Computed values

Task: estimate the PBEsol ΔSCF on HSE06 geometries result for a Si atom (bonded to 2 O at 1.65 to 1.66 Å and 2 N at 1.70 to 1.71 Å; 1.6 Å from the defect's centre; 1.3 Å into the amorphous Si3N4 from the interface) at an O vacancy (charge +2; 0.2 Å into the amorphous SiO2 from the interface) in a stack of SiO2 on the Si3N4 substrate (remark: atoms' shifts narrowly missed their lab check; one small model of the interface; the defect has rebonded away from its first site; the frozen core made Si's shifts 12% too large in test molecules).
Answer: final-state (screening) part of the Si 2p shift (relative to the same atom without the defect) -0.10 eV

Task: estimate the PBEsol ΔSCF on HSE06 geometries result for a Si atom (bonded to 4 O at 1.61 to 1.63 Å; 3.0 Å from the defect's centre; 1.1 Å into the amorphous SiO2 from the SiO2/HfO2 interface nearest the channel's upper face) at an O vacancy (charge 0; 0.9 Å into the amorphous SiO2 from the SiO2/HfO2 interface nearest the channel's upper face) in a stack of HfO2/SiO2/Si(001) (remark: atoms' shifts narrowly missed their lab check; one small model of the interface; includes a wider rearrangement of the stack; its carriers may lie in a trap of the stack's own; atoms move off their sites; a lower structure may be missing; the frozen core made Si's shifts 12% too large in test molecules).
Answer: final-state (screening) part of the Si 2p shift (relative to the same atom without the defect) 0.06 eV

Task: estimate the PBEsol ΔSCF on HSE06 geometries result for a Si atom (bonded to 4 O at 1.56 to 1.81 Å; 3.0 Å from the defect's centre; 4.8 Å into the amorphous SiO2 from the interface at the C face (000-1) of 4H-SiC) at an O vacancy (charge +2; 2.5 Å into the amorphous SiO2 from the interface at the C face (000-1) of 4H-SiC) in a stack of SiO2 on the polar planes of SiC (4H polytype) (remark: atoms' shifts narrowly missed their lab check; one small model of the interface; atoms move off their sites; a final state kept from drawing electrons into an empty level; the frozen core made Si's shifts 12% too large in test molecules).
Answer: final-state (screening) part of the Si 2p shift (relative to the same atom without the defect) 0.04 eV